When AgSn4Se5 [I4/m, no. 87] is calculated with r2SCAN+SOC (remark: doubtful: it includes the strain energy of another functional's geometry), the heat of formation is -0.36 eV atom⁻¹.
When the (010) Ag2CrGaF8 surface [Cmmm, no. 65] (7.6 Å film) is calculated with DFT-LDA (remark: doubtful: it includes the strain energy of another functional's geometry), the γ_surf is 0.17 J m⁻².
We ran HSE06 hybrid DFT on the (010) In2B2As3Sb surface [Cm, no. 8] (7.4 Å film) and found that its ionisation energy is 4.91 eV.
We ran r2SCAN meta-GGA on the (010) surface of PtSeTe [P21/m] (3.9 Å film) (remark: doubtful) and found that its average DOS within approximately ±0.2 eV of the Fermi level is 0.467 states/eV per atom.
We ran SOGGA on a neutral Zn-on-Al antisite (6-fold site) in Y3Zn2Al7 [R-3m] (48-atom cell) and found that its average DOS within approximately ±0.4 eV of the Fermi level is 0.350 states/eV per atom.
When the (100) RbCu2I3 surface [Pnma, no. 62] (13.9 Å film) is calculated with HSE12s, the ionisation energy is 5.63 eV.
When the (100) BaPd2Al surface [Pmmn, no. 59] (8.6 Å film) is calculated with DFT (PBEsol), the E_vac − EF is 3.18 eV.
When the (101) RbCo2Se2 surface [I4/mmm, no. 139] (7.4 Å film) is calculated with r2SCAN meta-GGA, the average DOS within approximately ±0.2 eV of the Fermi level is 0.452 states/eV per atom, the near-EF spin polarization is 20.95 % and the maximum local spin moment is 1.744 Bohr magnetons.
We ran r2SCAN+SOC on CaAgGe2 [Pnma] and found that its average DOS within approximately ±0.4 eV of the Fermi level is 0.256 states/eV per atom.
As measured, HfO2 (amorphous) has a band gap of 5.7 eV (electron energy loss spectroscopy). We ran GW (G₀W₀@r2SCAN) on cotunnite HfO2 and found that its theoretical largest eigenvalue gap in the neighborhood of the Fermi level is 4.888 eV and its theoretical gap between the highest occupied and lowest unoccupied levels is 4.888 eV.
We ran TM on a neutral zinc-site vacancy (VZn) (site 1 of 2) in Cd2ZnTe3 [Pm, no. 6] (24-atom cell, from the pure elements) (remark: doubtful: it includes the strain energy of another functional's geometry) and found that its E_f is 2.16 eV.
We ran HSE06 hybrid DFT on a neutral native manganese interstitial (Mn_i) in NaMnBi [P4/nmm, no. 129] (24-atom cell, from the pure elements) (remark: doubtful: it includes the strain energy of another functional's geometry) and found that its E_f is 3.24 eV.
We ran TASK on Cs2MnF5 [P4/mmm, no. 123] (remark: not the ground state) and found that its maximum local spin moment is 3.851 Bohr magnetons.
We ran SevenNet-0 (machine-learned potential) on Ca3PbGe2O8 [C2, no. 5] (remark: doubtful: the cell and its end members may not have kept one structure) and found that its formation energy referenced to the Fddd phases of Ca2GeO4 and Pb2GeO4 is 6.921 meV atom⁻¹.
When the (010) NiV2O6 surface [Amm2, no. 38] (8.0 Å film) is calculated with r2SCAN meta-GGA, the theoretical E_gap is 0.31 eV.
When chromium on the manganese site (CrMn) in PdBi2MnO6 [R3, no. 146] (1 in 4) is calculated with r2SCAN meta-GGA (remark: not the ground state; doubtful: the moment doesn't fit the electron count, so bands are partly filled on this k-mesh), the net spin magnetization integrated over the cell is 12.33 Bohr magnetons and the maximum local spin moment is 2.966 Bohr magnetons.